Zr-substituted perovskite SrTiO3 (6 Zr on Ti sites per 8 formula units), one quasi-random cell, stress-free by DFT (PBEsol) (remark: not checked against measurements) → E_form from 0.25 perovskite-type SrTiO3 and 0.75 perovskite-type SrZrO3 56.2 meV per formula unit